Simulation summary

RPBE on rescaled rev-vdW-DF2 geometries run on ferromagnetic Co(0001) with subsurface interstitial F, weakest-bound F at 10.5 atoms/nm² (5/cell), most stable site at 2.15–4.3 Å depth, others still adsorbed (remark: the same calculation in rev-vdW-DF2 missed its lab check on pure metals; metastable, as a structure with a displaced host atom lies lower; reference state: metastable, as a structure with another adatom moved lies lower) finished: E_rel with respect to F_ads = 3.95 eV
ωB97M-V//r2SCAN+rVV10 run on rutile-structured SnO2(110) after surface fluorination to 9.3 F/nm², reaction Sn* + 4 F* + 2 CH3OH(g) → Sn vacancy + SnF2(OCH3)2(g) + 2 HF(g) at a top Sn atom (originally bonded to 5 O and 1 F), 1.29 nm² surface cell (remark: r2SCAN+rVV10 missed its lab check on which materials etch; sensitive to the slab's thickness) finished: overall reaction energy per atom removed = 6.45 eV